Calculated properties

- K2S6Sc2U [C2/m, No. 12]: r²SCAN+rVV10 cohesive energy of the solid 5.13 eV per atom, theoretical density 3.50 g/cm3, formation energy with SOC -1.978 eV per atom
- trigonal LaInTeO<sub>6</sub> [#163]: r²SCAN shifted to the HSE06 gap absorption threshold for vertical transitions at α = 1 μm⁻¹ 5.30 eV, theoretical absorption onset relative to the band gap 0.53 eV, absorption threshold for vertical transitions at α = 10 μm⁻¹ 5.78 eV, optical absorption coefficient for vertical transitions at a wavelength of 589 nm 0.00 per μm, ideal PCE at 0.5 μm absorber thickness (direct transitions only) 0.0 %
- monoclinic Li<sub>2</sub>Pt(OH)<sub>6</sub> [#14]: HSE06 hybrid DFT theoretical E<sub>g</sub> 4.56 eV
- orthorhombic CsCuPuSe<sub>3</sub> [#63]: r²SCAN+rVV10 E<sub>f</sub> -1.38 eV per atom
- tetragonal CaCoIrGe<sub>2</sub> [#119]: r2SCAN meta-GGA bulk modulus B 106 GPa
- tetragonal HfCu<sub>4</sub>Zn<sub>8</sub> [#139]: r2SCAN meta-GGA Hf 5d projected DOS at the Fermi level (states/eV per Hf atom) 1.32, Cu 3d projected DOS at the Fermi level (states/eV per Cu atom) 0.10, Zn 3d projected DOS at the Fermi level (states/eV per Zn atom) 0.009
- cubic Sc<sub>3</sub>NbO [#221]: r2SCAN meta-GGA closest Sc–O contact distance 2.21 angstrom, closest Sc–Nb contact distance 3.13 angstrom
- trigonal Fe<sub>2</sub>Si<sub>3</sub> [#164], 57Fe Mössbauer spectroscopy: r2SCAN meta-GGA Fe IS vs. α-Fe 0.06 mm/s, quadrupolar splitting for Fe 0.12 mm/s, principal EFG component V<sub>zz</sub> at the Fe site 0.73 ×10²¹ V/m², iron electric field gradient (EFG) asymmetry parameter 0.00
- cubic Fe<sub>15</sub>Ir [#221]: r2SCAN meta-GGA number of electrons in occupied 3d states per Fe atom 6.7, barycentre of the filled part of the Fe 3d band referenced to the Fermi energy -2.37 eV, number of electrons in occupied 5d states per Ir atom 8.1, barycentre of the filled part of the Ir 5d band referenced to the Fermi energy -3.37 eV
- monoclinic NaAg<sub>2</sub>YF<sub>6</sub> [#12]: r2SCAN meta-GGA atomic volume 14.9 A^3/atom
- triclinic C<sub>15</sub>H<sub>14</sub>N<sub>4</sub>O<sub>5</sub> [#2]: r²SCAN+rVV10 closest H–O contact distance 1.01 angstrom, closest H–N contact distance 1.03 angstrom, closest C–H contact distance 1.08 angstrom, closest C–O contact distance 1.22 angstrom, closest C–N contact distance 1.28 angstrom, minimum C–C interatomic distance 1.38 angstrom
- orthorhombic Tb<sub>2</sub>NpN<sub>4</sub> [#55]: HSE06 hybrid DFT (remark: 4f levels left out) theoretical E<sub>g</sub> 2.20 eV
- Sr4Ru2O9 [P321]: r2SCAN meta-GGA energy separation to the next valence band of the same spin 0.00 eV
- Cu6WSiS8 [P63mc]: r2SCAN meta-GGA number of electrons in occupied 3d states per Cu atom 9.7, band center ε_3d − E<sub>VBM</sub> of occupied Cu states -2.21 eV, number of electrons in occupied 5d states per W atom 4.9, number of electrons in occupied 3p states per Si atom 2.2, number of electrons in occupied 3p states per S atom 4.7, band center ε_3p − E<sub>VBM</sub> of occupied S states -4.10 eV
- orthorhombic YV<sub>2</sub>Fe<sub>5</sub>Co<sub>5</sub> [#44]: r2SCAN meta-GGA on-site magnetic moment m_Y -0.26 μ_B
- triclinic Ba<sub>3</sub>Nb<sub>2</sub>O<sub>2</sub>(PO<sub>4</sub>)<sub>4</sub> [#2]: r²SCAN shifted to the HSE06 gap absorption threshold for vertical transitions at α = 1 μm⁻¹ 4.95 eV, theoretical absorption onset relative to the band gap 0.05 eV, absorption threshold for vertical transitions at α = 10 μm⁻¹ 5.65 eV, optical absorption coefficient for vertical transitions at a wavelength of 589 nm 0.00 per μm, ideal PCE at 0.5 μm absorber thickness (direct transitions only) 0.0 %